Crystal & Symmetry & Case & Method & Remark & Result \\
\hline
(010)-oriented orthorhombic CdHg$_{2}$S$_{2}$Se surface & Cmc2$_{1}$, #36 & 10.9-Å-thick slab & GGA-PBEsol & - & conduction band minimum below the vacuum level 4.88 eV \\
(110)-oriented tetragonal Hf$_{5}$MnRh$_{4}$ surface & P4/mmm, #123 & 9.0-Å-thick slab & GGA-PBEsol & - & surface formation energy 1.93 J/m² \\
monoclinic PdAu$_{3}$Al & C2/m, #12 & Pd$_{Au}^{0}$ center (next to 4 Al, 8 Au and 1 Pd), 30-site supercell & LDA & - & mean density of states in a window of roughly ±0.4 eV centred on E$_{F}$ 0.309 states/eV per atom \\
monoclinic W$_{3}$Si$_{5}$C$_{8}$ & Cm, #8 & V$_{W}^{0}$ center (site 2 of 3), pure-element reservoirs, 32-atom supercell & optPBE-vdW & doubtful: it includes the strain energy of another functional's geometry & defect formation enthalpy ΔH$_{f}$ 1.68 eV \\
monoclinic YClBr$_{2}$ & C2/m, #12 & two-dimensional (2D) nanosheet, thickness of 5 layers & r2SCAN+D3(BJ) & - & conduction band minimum below the vacuum level 3.44 eV \\
Sc3Zn4Al2 & C2/m & (001) surface, 21.8 Å film & HSE03 & - & work function φ 3.78 eV \\
monoclinic Y$_{3}$Sc$_{2}$InN$_{6}$ & Cm, #8 & Ti$_{Y}$ center (site 2 of 3), 1/6 substitution & HSE & doubtful: it includes the strain energy of another functional's geometry & substitution energy E$_{sub}$ 0.82 eV \\
(010)-oriented monoclinic In$_{2}$Al$_{3}$PAs$_{4}$ surface & Cm, #8 & 4.1-Å-thick slab & TM & - & ionisation energy 5.58 eV \\
AlGa7P4As4 & P-1 & - & HISS+SOC & doubtful: it includes the strain energy of another functional's geometry & ΔH$_{mix}$ relative to Al$_{2}$PAs (C2/m) and Ga$_{2}$PAs (C2/m) 7.449 meV per atom \\
MgSnCoF6 & P312 & (11-20) surface, 8.0 Å film & r²SCAN & - & magnetic moment 0.33 μ_B/atom \\
tetragonal Pt$_{2}$CuAl & P4/mmm, #123 & Sb$_{Al}$ center, 1/8 substitution & HSE & - & mean density of states in a window of roughly ±0.4 eV centred on E$_{F}$ 0.186 states/eV per atom \\
orthorhombic Pd$_{4}$Se & Fdd2, #43 & - & r²SCAN & - & formation energy -0.10 eV per atom \\
andalusite (Al$_{2}$SiO$_{5}$) & - & Cu$_{Si}$ center, 1/4 substitution & MACE-MPA-0 (machine-learned potential) & - & substitution energy E$_{sub}$ 9.30 eV \\
Hf5C4O & C2/m & P substituting for C (site 1 of 2), 1 in 12 & r²SCAN & - & lattice parameter a 10.89 Å; b-axis length 3.297 Å; unit-cell parameter c 8.099 Å; mean distance between the dopant and its 6 nearest neighbours 2.459 Å; atomic volume change ΔΩ/Ω$_{0}$ 2.976 % \\
trigonal SnSb$_{11}$ & P3m1, #156 & Bi$_{Sn}$ center, 1/4 substitution & r²SCAN & - & mean density of states in a window of roughly ±0.4 eV centred on E$_{F}$ 0.214 states/eV per atom \\
KRb3Al4As4O2 & P1 & - & HSE & - & calculated bandgap energy 2.61 eV \\